Computed values

Task: estimate the PBE result for ordered Cs0.5Rb1.5PdBiAs (Amm2).
Answer: average distance d_avg from Rb to the 2 nearest atoms 3.506 Å